Calculated properties

Se$_{58}$Ge$_{42}$ glass by r2SCAN+rVV10 (remark: a learned potential made the glass) => density 4.529 g/cm³, Young's modulus 22.3 GPa, mean coordination 2.82, mean bond length 2.430 Å, formation energy -0.168 eV/atom
HfO$_{2}$-Ta$_{2}$O$_{5}$-GeO$_{2}$ glass (20.5 mol% Ta$_{2}$O$_{5}$ and 8.4 mol% GeO$_{2}$, balance HfO$_{2}$) by r2SCAN with HSE06's shift (remark: a learned potential made the glass) => calculated Tauc gap 5.08 eV, refractive index at 633 nm 2.067
In$_{2}$O$_{3}$-GeO$_{2}$-Al$_{2}$O$_{3}$ glass (45.4 mol% In$_{2}$O$_{3}$ and 8.5 mol% Al$_{2}$O$_{3}$, balance GeO$_{2}$) by r2SCAN+rVV10 (remark: a learned potential made the glass) => density 5.839 g/cm³, Young's modulus 99.1 GPa, mean coordination of the cations 5.22, mean bond length 2.028 Å, formation energy -1.92 eV/atom
amorphous La76Ba18Hf6 oxide by r2SCAN+rVV10 (remark: a learned potential made the glass) => density 6.190 g/cm³, Young's modulus 68.1 GPa, mean coordination of the cations 6.13, mean bond length 2.471 Å, formation energy -3.54 eV/atom
Te$_{44}$Si$_{41}$Sb$_{15}$ glass by r2SCAN with HSE06's shift (remark: a learned potential made the glass) => refractive index at 1550 nm 3.841
ZrO$_{2}$-Ta$_{2}$O$_{5}$-TiO$_{2}$ glass (20.5 mol% Ta$_{2}$O$_{5}$ and 8.4 mol% TiO$_{2}$, balance ZrO$_{2}$) by r2SCAN meta-GGA (remark: a learned potential made the glass) => static dielectric constant 23.0
Se$_{54}$Sb$_{46}$ glass by r2SCAN with HSE06's shift (remark: a learned potential made the glass; this method failed a lab check: Tauc gap, between like materials) => calculated Tauc gap 1.01 eV
ZnO-Ga$_{2}$O$_{3}$-HfO$_{2}$ glass (25.8 mol% Ga$_{2}$O$_{3}$ and 11.3 mol% HfO$_{2}$, balance ZnO) by r2SCAN with HSE06's shift (remark: a learned potential made the glass) => refractive index at 633 nm 1.972
amorphous Si57P30Ca13 oxide by r2SCAN with HSE06's shift (remark: a learned potential made the glass) => calculated Tauc gap 7.35 eV, refractive index at 633 nm 1.483
amorphous Zn55Sn31Ga9In5 oxide by r2SCAN with HSE06's shift (remark: a learned potential made the glass) => refractive index at 633 nm 2.056
amorphous As22Ge17Se61 by r2SCAN meta-GGA (remark: a learned potential made the glass) => static dielectric constant 10.3
In$_{2}$O$_{3}$-SiO$_{2}$-WO$_{3}$ glass (39.9 mol% In$_{2}$O$_{3}$ and 18.2 mol% WO$_{3}$, balance SiO$_{2}$) by r2SCAN with HSE06's shift (remark: a learned potential made the glass) => calculated Tauc gap 3.96 eV, refractive index at 633 nm 1.878
Al$_{0.63}$Zr$_{0.37}$O$_{x}$N$_{y}$ glass (N/(N+O) = 0.49) by r2SCAN+rVV10 (remark: a learned potential made the glass) => density 4.181 g/cm³, Young's modulus 171 GPa, mean coordination of the cations 4.78, mean bond length 1.988 Å, formation energy -2.37 eV/atom
As$_{0.25}$Se$_{0.75}$ glass by r2SCAN+rVV10 (remark: a learned potential made the glass) => density 4.306 g/cm³, Young's modulus 12.7 GPa, mean coordination 2.25, mean bond length 2.402 Å, formation energy 0.00923 eV/atom
amorphous C52Si34H14 at 2.204 g/cm³ by r2SCAN+rVV10 (remark: a learned potential made the glass) => Young's modulus 166 GPa, mean bond length 1.847 Å, formation energy 0.287 eV/atom, pressure -3.5 GPa
ZrO$_{2}$-La$_{2}$O$_{3}$-HfO$_{2}$ glass (17 mol% HfO$_{2}$ and 13.6 mol% La$_{2}$O$_{3}$, balance ZrO$_{2}$) by r2SCAN with HSE06's shift (remark: a learned potential made the glass) => calculated Tauc gap 5.18 eV, refractive index at 633 nm 2.144
Se$_{46}$As$_{39}$Ge$_{8}$S$_{7}$ glass by r2SCAN meta-GGA (remark: a learned potential made the glass) => static dielectric constant 11.1
Si$_{0.42}$Sr$_{0.29}$Y$_{0.29}$O$_{x}$N$_{y}$ glass (N/(N+O) = 0.32) by r2SCAN meta-GGA (remark: a learned potential made the glass) => formation energy -2.668 eV/atom
SiO$_{2}$-GeO$_{2}$-Al$_{2}$O$_{3}$ glass (32.3 mol% GeO$_{2}$ and 4.2 mol% Al$_{2}$O$_{3}$, balance SiO$_{2}$) by r2SCAN+rVV10 (remark: a learned potential made the glass) => density 2.734 g/cm³, Young's modulus 59.0 GPa, mean coordination of the cations 4.01, mean bond length 1.670 Å, formation energy -2.57 eV/atom
SiO$_{2}$-Al$_{2}$O$_{3}$-Y$_{2}$O$_{3}$ glass (19.7 mol% Al$_{2}$O$_{3}$ and 11.8 mol% Y$_{2}$O$_{3}$, balance SiO$_{2}$) by a learned potential => density 2.930 g/cm³, number density 72.82 atoms/nm³, mean coordination of the cations 4.512
amorphous Ge50Sb11Se39 by r2SCAN with HSE06's shift (remark: a learned potential made the glass) => refractive index at 1550 nm 4.162
Se$_{44.7}$Ge$_{24}$Te$_{13.3}$Sb$_{10}$Ga$_{8}$ glass by r2SCAN+D3 (remark: a learned potential made the glass) => formation energy -0.203 eV/atom
amorphous Hf55Ta25Al20 oxide by r2SCAN with HSE06's shift (remark: a learned potential made the glass) => calculated Tauc gap 5.06 eV, refractive index at 633 nm 2.038
amorphous In39Ga35Zn26 oxide by r2SCAN+rVV10 (remark: a learned potential made the glass) => density 6.090 g/cm³, Young's modulus 105 GPa, mean coordination of the cations 4.92, mean bond length 2.033 Å, formation energy -1.80 eV/atom